r2SCAN+rVV10 predicts that the reaction aniline → NHPh* + H* (by N-H scission) on Cu2O(100) with 5.6 bridging OH per 100 Å² (model for the native oxide on copper) (1.43 nm² cell) (remark: not checked against measurements) has a reaction energy to the adsorbed products, relative to the separated reactants of -0.92 eV.

RPBE//r2SCAN+rVV10 gives the etch step XeF2(g) → 2 F (each on 1 Ti) + Xe (on 1 Ti) (XeF2 breaking its Xe-F bond) on bare C54-TiSi2(001) (1.57 nm² cell) (remark: not checked against measurements; its electronic state is in doubt; the surface is metastable, as it has a lower form) a reaction energy with the separated reactants as the zero of energy of -7.32 eV.

HSE06-D3(BJ)//r2SCAN+rVV10 gives the reaction [CH2O3S]H* + RuO4 → [CH2O3S]ORuO2(OH)* at a full inhibitor layer of methanesulfonic acid (bound by MeSO3H + OH* → CH3SO3* + H2O; 3.4 per nm²), less one molecule per cell, on amorphous SiO2 surface with an OH density of 4.1 nm⁻² (1.45 nm² cell) (remark: not checked against measurements; one patch of a glass that a learned potential made; the slab has a lower form) a reaction energy to the adsorbed products, relative to the separated reactants of -1.54 eV.

r2SCAN+rVV10 gives the reaction SiH2CH3* + H* → SiH2* + CH4(g) (elimination from an adsorbed fragment; the group's CH3 leaves with the other site's H) at the two atoms of one dimer (Ge-SiH2CH3 and Ge-H) on hydrogen-passivated (2×1) reconstruction of the silicon (001) surface, outside the reaction site (2.36 nm² cell) (remark: not checked against measurements; the path's product lies well above the lowest) a reaction energy to the separated products of 1.83 eV, an energy of reaction to the adsorbed products (desorption not included) of 1.72 eV and an E_des of the gaseous product of 0.11 eV.

rev-vdW-DF2 gives Co adatom formation via Co(CH3CH(CH3)NC(CH2)NCH(CH3)CH3)* → Co* + CH3CH(CH3)NC(CH2)NCH(CH3)CH3* on the Si-terminated (111) face of CoSi2 (remark: this method puts whole depositions too far uphill) a ΔE_rxn (species adsorbed separately) of -0.18 eV.

r2SCAN+rVV10 gives the reaction HfCl4 → HfCl3* + Cl* at a full inhibitor layer of diethyl disulfide (bound by Et2S2 → 2 C2H5S*; 2.7 per nm²), less one molecule per cell, on pristine W(110) (1.48 nm² cell) (remark: not checked against measurements; the inhibitors move aside, over an unknown barrier) a reaction energy to the adsorbed products, relative to the separated reactants of -2.51 eV.

rev-vdW-DF2 predicts that the surface reaction SiH2F2_ads → SiHF2_ads + H_ads on single-crystal Mo(110) (remark: not checked against measurements) has a ΔE_rxn (species adsorbed separately) of -0.23 eV.

RPBE//rev-vdW-DF2 gives the surface reaction HCOOH_ads → CHOH_ads + O_ads on single-crystal Ru(10-11) (remark: not checked against measurements) a ΔE_rxn (species adsorbed separately) of -0.75 eV.